Formula; Theory; Remark; Result
AlGaN2(100) [wurtzite (11-20)]/GdTaO4(001) heterostructure; r2SCAN+rVV10 with HSE06 band edges; 4f levels left out; "ΔE_v (AlGaN2 relative to GdTaO4) 1.16 eV; ΔE_c (AlGaN2 relative to GdTaO4) -0.06 eV"
BaMg2Sb2(10-11)/TiO2(100) (P42/mnm) heterostructure; r2SCAN+rVV10 with HSE06 band edges; -; "ΔE_v (BaMg2Sb2 relative to TiO2) 3.25 eV; ΔE_c (BaMg2Sb2 relative to TiO2) 1.04 eV"
Fm-3m Co2MnAl(110) on F-43m AlP(110); r2SCAN+rVV10 with HSE06 band edges; this method failed a lab check: a barrier's change between two metals on one substrate; "Schottky barrier height for electrons 0.65 eV; Schottky barrier height for holes 1.62 eV"
R-3m RbLaSe2(10-14) on P4mm PbTiO3(100); r2SCAN+rVV10; -; "work of separation 0.79 J/m2; shortest film–substrate distance 2.53 Å; interface dipole barrier 0.10 eV"
P21/m ZrSe3(001) on Pbcn BiVO4(010); r2SCAN+rVV10; -; "work of separation 0.30 J/m2; shortest film–substrate distance 3.13 Å; interface dipole barrier -0.21 eV"
P-4m2 InGaP2(100) [zincblende (110)] on I-42d ZnSnAs2(110); r2SCAN+rVV10; not checked against measurements; "ΔE_v (InGaP2 relative to ZnSnAs2) -0.45 eV; ΔE_c (InGaP2 relative to ZnSnAs2) 0.65 eV"
F-43m ZnSe(100) on P42/nmc HfO2(001); r2SCAN+rVV10; -; "work of separation 0.44 J/m2; shortest film–substrate distance 2.04 Å; interface dipole barrier 0.44 eV"
interface between a-Hf0.8Al0.2O1.9 and GaSb; DFT-r2SCAN; "a learned potential made the glass; this method failed its lab check"; "gate dielectric density 7.823 g cm⁻³; electronic dielectric constant of the gate insulator 3.777"
Zn(0001) on a WSi2(001) (molybdenum disilicide type) substrate; r2SCAN+rVV10; -; "work of separation 1.96 J/m2; work of adhesion (lesser of the work of separation and twice the metal surface energy) 1.15 J/m2; Young–Dupré contact angle 0 degrees; interface spacing 2.06 Å"
TiSe/AlGaN2(0001) stack; DFT-r2SCAN; -; interfacial energy γ 0.45 J/m2
NiAl(110) on a BaO-terminated BaTiO3(001) (cubic perovskite type) substrate; r2SCAN+rVV10; the interface didn't stay intact; interface spacing 2.54 Å
F-43m CdSe(100) on F-43m GaSb(100), fit 2; DFT-HSE06; -; ΔE_v (CdSe relative to GaSb) -1.22 eV